First-principles data

Calculations on the gas-phase dissociative electron attachment e⁻ + SiCpMe → SiCp⁻ (rearranged) + CH3 with r²SCAN-D4//ωB97X-D3(BJ) (remark: not checked against measurements; a ground state's spin is unsure) yield a thermodynamic energy threshold E_thr at 0 K of 2.08 eV.
Calculations on antipolar o-Hf0.5Zr0.5O2 (Pbca) with Ti substituted at 6.25% of the cation sites (in-plane lattice fixed to the polar phase's (001) plane at +1% biaxial strain, most stable orientation of this phase, one Hf15Zr15Ti2O64 special quasirandom structure) with r2SCAN (remark: not checked against measurements) yield a total energy relative to the ferroelectric orthorhombic (Pca2_1) film of -5.5 meV per formula unit.
With LAK on r²SCAN geometries, we obtain for an O atom (bonded to 3 In; 2.97 Å from the defect) at an O vacancy holding two H (charge 0; as two H on metals; the missing O was bonded to 3 In and 1 Zn; nearest metals In at 1.9 Å, In at 2.5 Å, In at 2.5 Å, Zn at 2.6 Å and In at 3.6 Å) in amorphous In-Ga-Zn oxide (In:Ga:Zn = 5:1:3) (remark: such values missed their lab check; a learned potential made the glass) a ¹⁷O quadrupolar coupling constant C_Q of 4.28 MHz.
With B2GP-PLYP-D3(BJ)//ωB97X-D3(BJ), we obtain for the gas-phase dissociative ionization e⁻ + SeH(OtBu) → SeH⁺ + OtBu + 2 e⁻ (remark: not checked against measurements) a thermodynamic energy threshold E_thr at 0 K of 11.94 eV.
Calculations on CH2C(C)C(C)CH2O* + O* -> CH2C(C)C(C)CHO* + OH* on Ru (0001) with RPBE//rev-vdW-DF2 (remark: not checked against measurements) yield an energy change of the surface reaction, each species adsorbed on its own of 0.45 eV.
With r²SCAN+rVV10//rev-vdW-DF2, we obtain for the reaction CH3C* → CH3* + C* on W(110) (remark: the same calculation in rev-vdW-DF2 missed its lab check) a transition-state energy relative to the adsorbed reactant of 1.80 eV.
Calculations on the Mo-H pair (Mo on Al's site and interstitial H) in Al (Fm-3m) (108-site supercell, 1.75 Å apart, sharing 4 host neighbours, H beside 5 Al) with r2SCAN yield a minimum H-Al distance of 2.04 angstrom.
Calculations on Sc-substituted AlN in the layered hexagonal phase, kept flat, with Sc at 41.7% cation-site occupancy (wz (0001) in-plane lattice, ε_∥ = -2%, 1 SQS, Al28Sc20N48) with r2SCAN (remark: not checked against measurements) yield an a-axis lattice constant of 3.241 angstrom and a lattice parameter c of 4.609 angstrom.
Calculations on the reaction Si2Cl6 → Si2Cl5* + Cl* on Cu(111) (clean surface) (0.88 nm² surface unit cell) with r²SCAN+rVV10 (remark: this method missed its lab check on barriers) yield a transition-state energy relative to the separated reactants of -0.01 eV.
With r²SCAN+rVV10, we obtain for the band of the antisymmetric C-H stretch of CH3 bonded to Si (2 modes per cell) at the reacting site after the step SiH3CH3(g) → SiH2CH3* + H* (at neighbouring atoms of two dimers in one row (bare Si and bare Ge)) on clean 2×1-reconstructed Si(001) surface (2.4 nm² supercell) (remark: not checked against measurements; this method's intensities are noisy on Si and Ge, and weak ones by twofold or more; the product may have lower forms) a surface-normal component of the infrared intensity per cell of 3.1 km/mol.
With r2SCAN, we obtain for a Ga atom (bonded to 5 O; 3.69 Å from the defect) at interstitial H (charge -1; as a hydroxyl; nearest metals Zn at 2.4 Å, Zn at 2.5 Å, Zn at 2.6 Å, In at 2.8 Å and Zn at 3.1 Å) in amorphous 1:1:2 indium-gallium-zinc oxide (remark: not checked against measurements; a learned potential made the glass; it may ionize in a larger cell; metals trap two of the electrons, and in HSE06 such forms are almost never as stable as charge +1; without the cell's charged background, about 0.2 eV higher per unit of positive charge; with the core hole its sign may differ) a Ga 1s binding energy shift in the initial-state approximation, relative to the Ga mean in the pristine film of -0.08 eV and an initial-state Ga 1s core-level binding energy shift relative to the same atom in the defect-free structure of 0.12 eV.
Calculations on slip by 1/2[1-10] on (111) in AlSb (F-43m) (in the shuffle set) with HSE06 on r²SCAN geometries (remark: not checked against measurements) yield a γ_usf, relaxed parallel as well as perpendicular to the slip plane of 941 mJ/m².
With rev-vdW-DF2//r²SCAN+rVV10, we obtain for the reaction O-Hf(OMe)3* + H2S → O-Hf(OMe)2(SH)* + MeOH (co-reactant's ligand exchange; following O-H* + Hf(OMe)4 → O-Hf(OMe)3* + MeOH; the grafted Hf is bonded to one O and one OH of the surface) on α-cristobalite SiO2(101) with 4.9 single Si-OH groups per nm² (surface cell area 1.63 nm²) (remark: r2SCAN+rVV10 missed its lab check on barriers) a transition-state energy relative to the adsorbed state of 0.19 eV, a transition-state energy relative to the separated reactants of -0.20 eV, an energy barrier of the reverse surface reaction, from adsorbed products of 0.28 eV and an effective energy barrier including the desorption step (largest climb from any state to any later state) of 0.79 eV.
With ωB97M-V//ωB97X-D3(BJ), we obtain for the gas-phase ion-pair formation e⁻ + Sn(hmds) → Sn⁺ + hmds⁻ + e⁻ (hmds: bis(trimethylsilyl)amido) (remark: not checked against measurements) a thermodynamic energy threshold E_thr at 0 K of 7.65 eV.
Calculations on the Cl_O defect in a-In-Zn-O (In/Zn = 1/2) (O site, d(O–Zn) = 1.95, 2.03 Å and d(O–In) = 2.12, 2.51 Å in the pristine structure) with HSE06 (relaxed in HSE06) (remark: a learned potential made the glass; not checked against measurements; one site in one model; includes a lasting rearrangement of the glass) yield a charge-state transition level (+/-) under the CBM of -0.84 eV.
Calculations on the reaction CH* → C* + H* on N/Ti-terminated TiN(100) with rev-vdW-DF2 (remark: this method missed its lab check) yield a transition-state energy relative to the adsorbed reactant of 1.47 eV.
Calculations on the (0001) I2 intrinsic stacking fault in hexagonal InN (P63mc) (hole concentration 2×10²⁰ cm⁻³) with LDA on r²SCAN geometries (remark: not checked against measurements) yield a fault energy per unit area of 67.9 mJ/m².
Calculations on interstitial O near the a-Al2O3/a-InGaZn4O7 interface (7.0 Å into the amorphous InGaZn4O7 from interface 2, bonded to 1 In + 3 Zn at charge +2, bonded to 1 Ga + 2 In + 1 Zn at charge -2) with HSE06 (remark: one site in one model; a metastable level; the glass itself may hold the carrier; the defect moves or rebonds away from this site; not converged with the cell's size; this method missed its lab check; includes rebonding) yield a vertical CTL (-1 → -2) referenced to the VBM of a-InGaZn4O7 of 2.69 eV, an E_rel (q: -1 → -2, after the vertical transition) of 1.77 eV and a ΔQ (-1/-2) of 12.3 amu^½ Å.
With ωB97M-V//PBE0-D3(BJ), we obtain for the gas-phase reaction SnH3(OSiMe3) → SnH3 + OSiMe3 (remark: not checked against measurements) an enthalpy of bond dissociation at 298 K of 393.4 kJ mol⁻¹, a Gibbs free energy of reaction at 298 K and 1 bar of 347 kJ mol⁻¹, a Gibbs free energy of reaction at 500 K and 1 bar of 313 kJ mol⁻¹ and a Gibbs free energy of reaction at 700 K and 1 bar of 280 kJ mol⁻¹.
Calculations on bis(ethylcyclopentadienyl)ruthenium adsorbed on a full inhibitor layer of butyltrihydroxysilane (bound by Si(nBu)(OH)3 + NH2* → SiC4H11O3* + NH3; 3.4 per nm²), less one molecule per cell, on a-Si3N4 surface bearing 4.3 NH2 groups and 4.3 NH groups per nm² (1.16 nm² surface unit cell) with r²SCAN+rVV10 (remark: not checked against measurements; one patch of a glass that a learned potential made; the reference layer relaxed to a lower form; the slab has a lower form) yield an energy of molecular adsorption, with negative values meaning bound of -1.25 eV.
Calculations on *SiHF → *SiH + *F over Rh(111) with rev-vdW-DF2 (remark: this method missed its lab check) yield a transition-state energy relative to the adsorbed reactant of 1.13 eV.
Calculations on the surface reaction N(CH3)2(ads) + HCOOH(ads) → HN(CH3)2(ads) + HCOO(ads) on Mo(321) with optB88-vdW//rev-vdW-DF2 (remark: the same calculation in rev-vdW-DF2 missed its lab check) yield an E_a relative to separately adsorbed reactants of 1.05 eV.
With ωB97X-D3(BJ), we obtain for gaseous GeMe3⁻ (singlet, anion of: trimethylgermanium) a Ge–C distance (center to ligand) of 2.041 angstrom and a C–Ge–C interatomic angle of 96 deg.
Calculations on an In atom (neighbours O at 2.04, 2.05, 2.10, 2.24 and 2.32 Å; nearest metal In at 3.06 Å; 2.05 Å from the defect) at an O vacancy (charge +2; the missing O was bonded to 2 In and 1 Ga; nearest metals In at 2.0 Å, In at 2.2 Å, Ga at 2.3 Å, In at 3.6 Å and Zn at 3.8 Å) in amorphous In-Ga-Zn oxide (In:Ga:Zn = 10:1:1) with LAK ΔSCF on r²SCAN geometries (remark: not checked against measurements; a learned potential made the glass; includes a lasting rearrangement of the glass; without the cell's charged background, about 0.2 eV higher per unit of positive charge) yield an In 3d core-level binding energy shift relative to the In average in the defect-free film of 0.16 eV.